DFT results

| Compound | Symmetry | Method | Average volume per atom [Å³ per atom] |
|---|---|---|---|
| Mg16S15Br | I-43m | r2SCANh | 23 |